Compound; Space group; Theory; Theoretical energy gap [eV]
Hf₂CN; Pmma, No. 51; r2SCAN+SOC; 0.00